Calculated properties

According to r2SCAN, Ca3Al3NbSi2O14 in P321 has a density of 3.49 g/cm^3, an energy relative to competing phases of 17 meV per atom and a cohesive energy E_c of 6.42 eV atom⁻¹. At the r2SCAN level, Na3Sn in I4/mmm shows a density of 2.82 g/cm^3, an energy relative to competing phases of 36 meV per atom, a cohesive energy E_c of 1.81 eV atom⁻¹ and a density of states at the Fermi energy of 0.33 per eV per atom.